{"compound": "TaBr5 adsorbed on Al-terminated Al3Ta(110) precovered with 17.2 H per nm²", "system": "1.4 nm² cell", "method": "RPBE//rev-vdW-DF2", "remark": "the same calculation in rev-vdW-DF2 missed its lab check on clean surfaces; the surface itself rearranges; the layer rearranges into a higher form than its reference, and a lower one may exist; it may split as it lands; the search may have missed a lower arrangement of the layer; may include a further rebuilding of the surface", "adsorption energy (negative values indicate binding) [eV]": 0.21, "adsorption energy relative to that on the clean surface (positive = destabilized) [eV]": 1.14}
{"compound": "GaEt3 adsorbed on fluorinated bixbyite In2O3(111), with 3.4 bridging F per nm²", "system": "adsorbed as the whole molecule, 0.56 per square nanometre", "method": "RPBE-D3//r2SCAN+rVV10", "remark": "not checked against measurements; at best metastable, as a reacted form is lower in r2SCAN+rVV10", "E_ads (negative for stable adsorption) [eV]": -0.85}